DFT results

- Hf2Sn intermetallic (space group I4/mmm, No. 139), biaxial ε∥ = +1.5%, (001) plane: hybrid DFT (HSE06) cell volume per atom 22.2 A^3/atom
- Sn3V2S6Se4 (space group P3m1, No. 156), uniaxial strain ε = +2% along [11-20]: rev-vdW-DF2 (remark: doubtful: the cells may differ in a second way, such as a distortion that only some of them made, so their differences needn't come from the stated change) density of electronic states g(E) within roughly 0.4 eV on either side of the Fermi level 0.416 states/eV per atom
- GeFBr (space group P21/m), on the lattice of SnFBr: hybrid DFT (HSE06) calculated band gap 3.89 eV
- Hf2Mg2SbAs (space group Cmcm, No. 63), biaxial ε∥ = +1%, (001) plane: DFT (r2SCAN) density of electronic states g(E) within roughly 0.4 eV on either side of the Fermi level 0.402 states/eV per atom, strain energy Es 2.680 meV atom⁻¹, avg. in-plane stress (+ = tension) 1.935 GPa
- Fe4PtPd3 intermetallic (space group C2/m, No. 12): EAM (force field) arithmetic mean of the Voigt and Reuss shear moduli 56.91 GPa, VRH Young's modulus 154.3 GPa, Poisson's ratio νH in the Hill approximation 0.355, vL (polycrystal) 4.673 km s⁻¹, S-wave velocity of the polycrystalline material 2.213 km s⁻¹, Debye temperature from elastic constants 313.9 K
- Hf2Zn3Si (space group Fmmm): DFT-PBEsol formation energy from the elements -0.40 eV/atom
- cesium thallium tantalum selenide (CsTl2TaSe4) (space group I-42m, No. 121): PET-OMat-S (machine-learned potential) elastic constant C44 2.26 GPa, Poisson's ratio νH in the Hill approximation 0.349, vL (polycrystal) 1.955 km s⁻¹, S-wave velocity of the polycrystalline material 0.942 km s⁻¹, Debye temperature from elastic constants 95.07 K
- TaK3SeTe3 (space group R3m, No. 160), uniaxial strain ε = +1% along [0001]: revM11 calculated smallest valence-to-conduction band gap at the same k-point 6.270 eV
- Y5Se4S (space group I4/mmm): hybrid DFT (HSE06) (remark: doubtful: it includes the strain energy of another functional's geometry) formation energy from the elements -2.02 eV/atom
- FeCo4Pd2Pt3 intermetallic (space group Pmm2, No. 25), pressurized to 15 GPa: vdW-DF2 density of electronic states g(E) within roughly 0.2 eV on either side of the Fermi level 1.036 states/eV per atom, spin polarisation near the Fermi level -54.92 %, highest spin magnetic moment among all atomic sites 2.722 μ_B
- Co5NiCu4 (space group P3m1): optB88-vdW (remark: doubtful: it includes the strain energy of another functional's geometry) formation energy from the elements 0.09 eV/atom
- Ca2Pt2Hg intermetallic (space group Immm, No. 71): DFT (LDA) density of electronic states g(E) within roughly 0.2 eV on either side of the Fermi level 0.427 states/eV per atom